According to r²SCAN+SOC, CaPtLi$_2$ [P4/mmm, tetragonal] has a density of states within about 0.2 eV of the Fermi level of 0.315 states/eV per atom.
According to N12, Al3As2Sb [Imm2] (remark: doubtful) has a hole mass (harmonic mean over directions) of 0.228 m_e.
At the SevenNet-l3i5 (machine-learned potential) level, La2Ag3Si [Pmm2] shows a volume of 24 Å³/atom.
According to HSE06+BSE, Al$_2$Si$_2$O$_7$ [C2/m, monoclinic] has a refractive index at 589 nm with excitons of 1.774. Experiment gives Al2Si2O7 (high-pressure phase) a refractive index of 1.757 (at 589 nm, mean index, synthesised above about 100 kbar, possible OH content).
At the DFT-r2SCAN level, TiAgZnCd [P4mm, tetragonal] shows a resistivity times mean free path, ρλ (in the basal plane) of 9.442 10⁻¹⁶ Ω m² and a resistivity times mean free path, ρλ (along c) of 16.70 10⁻¹⁶ Ω m².
At the optB88-vdW level, Zn$_4$O$_3$S [I$\bar{4}$2m, tetragonal] (under 12 GPa) shows a calculated smallest direct gap of 0.963 eV.
At the SCAN+rVV10 level, La$_4$N$_3$ [Pm$\bar{3}$m, cubic] shows a volume of 21 Å³/atom.
According to DFT-r2SCAN, Li2Tl2SSe3 [C2] has an electron effective mass of 0.23 m_e.
According to DFT-HSE06, RbPBr$_6$ [C2/m, monoclinic] (biaxially strained by +1.5% in the (001) plane) has a volume of 38 Å³/atom.
According to DFT-r2SCAN, MgMnC$_2$O$_6$ [R$\bar{3}$, rhombohedral] (biaxially strained by -1% in the (10$\bar{1}$0) plane) (remark: without LO-TO splitting) has a highest zone-center phonon of 1450 cm-1.
According to MACE-MPA-0 (machine-learned potential), Zr3Cu2AuGa3Sn3 [P-1] has a volume of 19 Å³/atom.
According to rSCAN, In$_2$AlPSb$_2$ [I$\bar{4}$m2, tetragonal] (lattice fixed to that of In$_2$AlAsSb$_2$) has a calculated band gap of 0.4 eV.
According to SevenNet-0+D3(BJ) (machine-learned potential), CaLaZnNbO6 [P1] has a formation energy of -2.8 eV/atom.
According to BEEF-vdW, ordered Mg$_{0.5}$Cd$_{0.5}$S [P3m1, trigonal] has a calculated band gap of 2.0 eV.
According to DFT-PBEsol, RbMgP [P4/nmm, tetragonal] has an electron effective mass of 0.18 m_e.
At the LDA (VWN) level, ordered Ba$_{0.75}$Ca$_{0.25}$S [P4/mmm, tetragonal] shows a hole mass (harmonic mean over directions) of 0.563 m_e.